DFT results

| Crystal | Symmetry | System | Method | Remark | Result |
|---|---|---|---|---|---|
| α-cristobalite SiO2(101) with 4.9 single silanols per nm² | - | surface O atom (bonded to H and Si, and to Al of the adsorbate; donating an H bond to O; level with the adsorbate-free surface's top heavy atom) beside intact adsorbed Al(iPr)3, coverage 0.61 per nm² | r2SCAN on r2SCAN+rVV10 geometries | - | ground-state Bader charge of O -1.55 e; Bader charge on O in the core-hole state, including the charge of the hole -0.94 e |
| N$_6$Ta$_5$ | P6$_3$/mcm | interstitial oxygen atom, a further low-energy site, O surrounded by 4 Ta and 6 N, offset 1.79 Å from the closest undisplaced Ta position | r2SCAN | the real crystal is probably full of vacancies, unlike this ideal one | q$_{Bader}$(O) -1.20 e; V$_{Bader}$(O) 6.7 Å³ |
| bixbyite O$_3$Sc$_2$ | - | zirconium-vacancy pair ($\mathrm{Zr_{Sc}}$–$\mathrm{v_{O}}$), Sc site (6 × O, 2.08–2.16 Å), q = +1 | r2SCAN | - | q$_{Bader}$(O) for one atom 4.1 Å from the defect center -1.38 e; q$_{Bader}$(O) for one atom 4.2 Å from the defect center -1.39 e |
| HfO$_4$Zr | Pc | aluminum-lanthanum pair ($\mathrm{Al_{Zr}}$–$\mathrm{La_{Zr}}$), polar orthorhombic phase, alternating Hf/Zr (001) layers, charge state -2 | r2SCAN | - | q$_{Bader}$(O) for one atom 1.2 Å from the defect center -1.43 e; q$_{Bader}$(O) for one atom 1.8 Å from the defect center -1.45 e; q$_{Bader}$(O) for one atom 2.2 Å from the defect center -1.44 e; q$_{Bader}$(O) for one atom 2.7 Å from the defect center -1.33 e; q$_{Bader}$(O) for one atom 2.8 Å from the defect center -1.31 e; Bader charge on a single O atom at 2.9 Å from the defect centre, the lower of 2 distinct values there -1.40 e |